First-principles data

formula & case & method & remark & electronic density of states near the Fermi level (within about 0.2 eV) [states/eV per atom] \\
\hline
CaPdIn2 & (001)-oriented film, thickness of about 8 Å, with substitution of the outermost In by Al & PBEsol & doubtful & 0.512 \\